Simulation summary

- the gas-phase dissociative ionization e⁻ + NbCl4(NCO) → NbCl3(NCO) + Cl⁺ + 2 e⁻: CCSD(T)//ωB97X-D3(BJ) (remark: not checked against measurements; some of this molecule's thresholds have a large triples correction) 0 K thermochemical limit for the reaction 15.92 eV